Simulation summary

w-aluminum nitride, (Zr_Al–H_i) defect complex, charge -1, spin 1/2, about Cs symmetry, nucleus: Al with 4 N at 1.83 to 1.91 Å, 5.31 Å from the atom with the most spin by r²SCAN on HSE06 geometries (remark: the sign means little, as η is near 1) → ²⁷Al CQ -3.66 MHz